First-principles data

reaction cyclo[C(CH2CH3)CH2CHCHCHCH]* → PhEt* + H* on Mo(111), PhEt: ethylbenzene by harmonic transition-state theory on rev-vdW-DF2 (remark: this method missed its lab check on barriers) → log10 k_fwd (s⁻¹) at 200 °C 10.9, log10 k_fwd (s⁻¹) at 300 °C 11.2, log10 k_fwd (s⁻¹) at 400 °C 11.5, log10(k_rev/s⁻¹) at 300 °C, per site at unit coverages 5.2
surface reaction CH₃C_ads → CH₂C_ads + H_ads on single-crystal Ru(0001) by harmonic transition-state theory on r2SCAN+rVV10//rev-vdW-DF2 (remark: the same calculation in rev-vdW-DF2 missed its lab check on barriers) → log10 k_fwd (s⁻¹) at 200 °C 8.8, log10 k_fwd (s⁻¹) at 300 °C 9.3, log10 k_fwd (s⁻¹) at 400 °C 9.8, log10(k_rev/s⁻¹) at 300 °C, per site at unit coverages 7.7
surface reaction CH₃CCH_ads → CH₃CC_ads + H_ads on single-crystal Ir(111) by harmonic transition-state theory on RPBE//rev-vdW-DF2 → log10 k_fwd (s⁻¹) at 200 °C 2.0, log10 k_fwd (s⁻¹) at 300 °C 4.1, log10 k_fwd (s⁻¹) at 400 °C 5.6, log10(k_rev/s⁻¹) at 300 °C, per site at unit coverages 7.0, log10 of the fraction of gas-phase collisions with the surface that lead to reaction at 300 °C 0.0
the reaction CF3CO* → CF3* + CO* on Rh(111) precovered with 6.0 O per nm², 1.01 nm² cell by harmonic transition-state theory on RPBE//rev-vdW-DF2 (remark: the layer rearranges into a higher form than its reference, and a lower one may exist) → log10 k_fwd (s⁻¹) at 200 °C -0.6, log10 k_fwd (s⁻¹) at 300 °C 2.0, log10 k_fwd (s⁻¹) at 400 °C 3.9, log10(k_rev/s⁻¹) at 300 °C, per site at unit coverages -8.1